DFT results

Ta3In (P4/mmm), -1.2% biaxial strain in the (100) plane / HSE06 hybrid DFT / mean density of states in a window of roughly ±0.2 eV centred on E_F: 0.430 states/eV per atom / mean magnitude of the group velocity on the Fermi surface: 4.238 10⁵ m/s / strain energy: 3.561 meV/atom / average in-plane stress (tensile positive): -2.800 GPa
rhombohedral HgGa4Sb4Te (R3m, no. 160) / DFT (PBEsol) / shear modulus (VRH average): 26.04 GPa / VRH Young's modulus: 66.37 GPa / elastic constant C11: 85.96 GPa / elastic constant C12: 29.93 GPa / elastic constant C13: 28.05 GPa / elastic constant C33: 98.45 GPa
orthorhombic K2PdS2 (Immm, no. 71) / r2SCAN meta-GGA / lowest optical-branch frequency at the BZ center (negative for an imaginary mode): 88.29 cm⁻¹ / ⟨ε_∞⟩: 5.171 / isotropically averaged refractive index n(λ → ∞): 2.274
cubic PtGeS (P213, no. 198) / optB88-vdW / calculated E_g: 0.89 eV
K2SrZn2S4 (C2/m) / MACE-MPA-0 (machine-learned potential) / bulk modulus K: 22 GPa
PbCd5Te5S (R3) / PET-OMAD-S (machine-learned potential) / Θ_D (elastic): 126.3 K
rhombohedral HIrS2 (R3m, no. 160) / TASK / electron effective mass: 0.60 mₑ
orthorhombic ZnSiO3 (Amm2, no. 38) / mBJ (remark: doubtful) / harmonic average of the effective mass of holes over crystal directions: 2.117 mₑ
tetragonal Pb2AlNbO6 (I4/m, no. 87) / SevenNet-l3i5 (machine-learned potential) / bulk modulus K: 169 GPa
RbCrS2 (R3m), -2% biaxial strain in the (10-10) plane / DFT (PBEsol) / lowest optical-branch frequency at the BZ center (negative for an imaginary mode): 92.72 cm⁻¹
CdAl4As4S (R3m), +1.5% biaxial strain in the (0001) plane / DFT (PBEsol) / strain energy: 4.457 meV/atom / average in-plane stress (tensile positive): 2.073 GPa
Sr2ScNbO6 (Fm-3m) / BEEF-vdW (remark: doubtful) / harmonic average of the effective mass of holes over crystal directions: 1.376 mₑ
ZnInAlSe3Te (P1) / r2SCAN0 / calculated E_g: 3.04 eV
tetragonal CaRu2GeAs (I4mm, no. 107), using the SrRu2GeAs cell parameters / HISS / calculated E_g: 0.00 eV
double perovskite Ba2YSbO6 / DFT-LDA / volume: 14.3 Å³ per atom
orthorhombic PNO2F6 (Cmmm, no. 65) / DFT-LDA (remark: doubtful) / electron effective mass: 5.76 mₑ